Calculated properties

Q: What does DFT-r2SCAN give for LaW2Ge2C [P4/mmm]?
A: The number of electrons in occupied 4s states per Ge atom is 1.3, the Ge 4s-band center vs. E_F (occupied states) is -9.60 eV, the number of electrons in occupied 4p states per Ge atom is 2.8, the Ge 4p-band center vs. E_F (occupied states) is -3.67 eV, the number of electrons in occupied 2p states per C atom is 3.2 and the C 2p-band center vs. E_F (occupied states) is -4.52 eV.